Computed values

formula; symmetry; case; theory; result
cubic K₂TiTeO₆; Fm3̄m, #225; -; LDA+U; volume 12 Å³ per atom
monoclinic KAgO₂; C2/c, #15; +1.5% (001) biaxial strain, out-of-plane dimension fixed; DD-r²SCANH; theoretical band gap 4.0 eV